Calculated properties

MgTiRuIr (F-43m), -1% biaxial strain in the (111) plane
functional: GGA-PBEsol
remark: without LO-TO splitting
highest-frequency Γ mode without LO–TO splitting: 359 cm⁻¹

Ba3Lu4O9 (R3, rhombohedral)
functional: r²SCAN
remark: without LO-TO splitting
highest-frequency Γ mode without LO–TO splitting: 685 cm⁻¹

Ca2Pt2CoNiP4 (C222, orthorhombic)
functional: r²SCAN
remark: without LO-TO splitting
highest-frequency Γ mode without LO–TO splitting: 389 cm⁻¹

Na3In2GaO6 (P-31m, trigonal), -2% uniaxial strain along [0001]
functional: GGA-PBEsol
remark: without LO-TO splitting
highest-frequency Γ mode without LO–TO splitting: 514 cm⁻¹

Ga4P3N (R3m, rhombohedral)
functional: GGA-PBEsol
remark: without LO-TO splitting
highest-frequency Γ mode without LO–TO splitting: 575 cm⁻¹

PbGe (Imm2)
functional: r²SCAN
remark: without LO-TO splitting
highest-frequency Γ mode without LO–TO splitting: 245 cm⁻¹

LaScF6 (Fm-3m)
functional: GGA-PBEsol
remark: without LO-TO splitting
highest-frequency Γ mode without LO–TO splitting: 592 cm⁻¹

Zn3HgS3Te (Pmm2, orthorhombic), on the lattice of Cd3HgS3Te
functional: PET-MAD-S 1.6 (machine-learned potential)
remark: without LO-TO splitting
highest-frequency Γ mode without LO–TO splitting: 240 cm⁻¹

RuIn2 (P4/mmm, tetragonal)
functional: r²SCAN
remark: without LO-TO splitting
highest-frequency Γ mode without LO–TO splitting: 227 cm⁻¹

CuCd2GaTe4 (I-4, tetragonal)
functional: HSE12s
remark: without LO-TO splitting
highest-frequency Γ mode without LO–TO splitting: 209 cm⁻¹

In3Al2As2Bi3 (Imm2, orthorhombic)
functional: GGA-PBEsol
remark: without LO-TO splitting
highest-frequency Γ mode without LO–TO splitting: 306 cm⁻¹

In3B2As5 (Imm2)
functional: GGA-PBEsol
remark: without LO-TO splitting
highest-frequency Γ mode without LO–TO splitting: 592 cm⁻¹

BTe (Fmm2, orthorhombic)
functional: DFT-LDA
remark: without LO-TO splitting
highest-frequency Γ mode without LO–TO splitting: 960 cm⁻¹

PbSiGe6 (I-4, tetragonal), +3% biaxial strain in the (001) plane, other dimensions held
functional: r²SCAN
remark: without LO-TO splitting
highest-frequency Γ mode without LO–TO splitting: 334 cm⁻¹

ZnN6 (P21/c, monoclinic), +1.5% biaxial strain in the (100) plane, other dimensions held
functional: r2SCAN+D3(BJ)
remark: doubtful: the differences between the cells may be largely numerical noise or rounding; without LO-TO splitting
highest-frequency Γ mode without LO–TO splitting: 2277 cm⁻¹

alpha-PbBiVO5, -0.5% uniaxial strain along [001]
functional: r²SCAN
remark: without LO-TO splitting
highest-frequency Γ mode without LO–TO splitting: 861 cm⁻¹